Calculated properties

When H interstitial in amorphous InGaZnO4 (cooling rate 3 K/ps) (N = 168 atoms, sample 1, EF − E_CBM = 0, with respect to ½H2) is calculated with r2SCAN meta-GGA (remark: a learned potential made the glass; the activation energy is too high, to judge by measurements; corrected for the glass's own relaxation), the ΔEf(min) + ΔEm(long-range) for charge state +1 is 0.18 eV.